First-principles data

SCAN+rVV10 run on LaNbO4 (space group I4_1/a), rhenium atom occupying a niobium lattice site (ReNb), 1 of 8 replaced (remark: doubtful: it includes the strain energy of another functional's geometry) finished: energy of substitution = 6.1 eV
MACE-MPA-0 (machine-learned potential) run on FePt4Pd (space group P4/mmm) finished: K_0 = 230 GPa
vdW-DF-C09 run on BaLaAu2Sn2 (space group P-3m1), (11-20)-oriented surface, thickness t = 4.8 Å finished: workfunction = 3.1 eV
r2SCAN meta-GGA run on Ti6RuFe (space group I4/mmm), (100)-oriented surface, thickness t = 10.6 Å finished: electronic DOS in a window of about ±0.2 eV centered on the Fermi energy = 1.077 states/eV per atom
r2SCAN meta-GGA run on Ba2Cd2SeS3O16 (space group P1) finished: density ρ = 4.660 g/cm3, average nearest-neighbor distance = 1.702 Å, cell length a = 5.045 Å, cell parameter along the b axis = 8.061 Å, unit cell dimension c = 8.745 Å, average distance from S to its 4 nearest neighbors = 1.479 Å
DFT-LDA run on IrPdSi2 (space group P2_1/m), (010)-oriented surface, thickness t = 7.0 Å (remark: doubtful: it includes the strain energy of another functional's geometry) finished: specific surface energy = 2.2 J/m²
r2SCAN meta-GGA run on CaIr2SiGe (space group I4mm) finished: cell length a = 4.127 Å, unit cell dimension c = 10.17 Å
r2SCAN meta-GGA run on Na3TaS4 (space group I-42m), Mg substituting for Na (site 1 of 2), 1 in 15 finished: cell length a = 6.056 Å, unit cell dimension c = 12.03 Å, avg. dopant–NN distance (4 neighbors) = 2.492 Å, change in average atomic volume = -1.862 %
r²SCAN+rVV10 run on CrSnO2 (space group P6_3/mmc), aluminum atom occupying a chromium lattice site (AlCr), 1 of 8 replaced finished: electronic DOS in a window of about ±0.4 eV centered on the Fermi energy = 0.123 states/eV per atom, spin polarisation of the electronic states near the Fermi level = 7.28 %, total magnetization of the cell = 20.68 μ_B, maximum atom-resolved spin moment = 2.615 μ_B
DFT-LDA run on LaPd5P (space group P4/mmm) finished: electronic DOS in a window of about ±0.4 eV centered on the Fermi energy = 0.377 states/eV per atom
HSE06 hybrid DFT run on La6IrO12 (space group R-3), neutral oxygen vacancy (VO) (next to 4 La), calculated in a cell of 38 atoms finished: theoretical E_gap (HOMO-LUMO) = 1.744 eV, total magnetization of the cell = 4 μ_B, maximum atom-resolved spin moment = 1.089 μ_B
HSE06 hybrid DFT run on Pd2Te2SeS (space group P2_1), (100)-oriented surface, thickness t = 6.1 Å finished: theoretical E_gap = 0.9 eV